Simulation summary

* interstitial H in amorphous In-Si-Zn oxide (In:Si:Zn = 3:1:2), Fermi level at the conduction band minimum, against ½H2: HSE06 (remark: a learned potential made the glass; not checked against measurements) standard deviation among samples of the formation energy at the energetically most favorable site, charge +1 0.11 eV, std. dev. over samples of E_form at the lowest-energy site (charge -1, hydride sites only at charge -1) 0.24 eV
* O-vacancy defect in low-density a-InGaZnO4 (4.75 g cm⁻³), EF at the CBM, referenced to ½O2: r2SCAN (remark: a learned potential made the glass; not checked against measurements) standard deviation among samples of the formation energy at the energetically most favorable site, charge +2 0.13 eV
* H_i defect in amorphous In-W oxide, cation ratio In:W = 14:1, EF at the CBM, referenced to ½H2: HSE06 (remark: a learned potential made the glass; not checked against measurements; single trapped electrons weren't searched, and may be lower in hybrids) standard deviation among samples of the formation energy at the energetically most favorable site, charge +1 0.17 eV, std. dev. over samples of E_form at the lowest-energy site (charge -1, hydride sites only at charge -1) 0.18 eV